First-principles data

Q: What does HSE06 give for a neutral vacancy on the Sn sublattice (V_Sn) in SnMnTl2Te4 (space group I-42m) (32-atom cell, from the pure elements) (remark: not the ground state; doubtful: it includes the strain energy of another functional's geometry)?
A: The E_f is 3.72 eV.

Task: estimate the PBEsol result for a neutral O vacancy (next to 1 Te) in Ba2La2CoTe2O12 (space group R-3) (38-atom cell, from the pure elements).
Answer: E_f 2.34 eV

Task: estimate the r²SCAN result for a neutral C vacancy (site 8 of 9) in Ge5Si2C9 (space group Pm) (32-atom cell, from the pure elements) (remark: doubtful: it includes the strain energy of another functional's geometry).
Answer: E_f 0.10 eV

Task: estimate the r2SCAN+rVV10 result for a neutral Ga vacancy in Sc2Co3Ga (space group R-3m) (24-atom cell, from the pure elements) (remark: doubtful: it includes the strain energy of another functional's geometry).
Answer: E_f 1.00 eV